Computed values

jadeite (NaAlSi2O6) in C2/c was studied in r²SCAN, where its calculated band gap equals 6.36 eV.

AgGa4 in P-6m2 (in the AgAl4 lattice) was studied in DFT-LDA, where its N(E) within ~0.2 eV of E_F equals 0.324 states/eV per atom.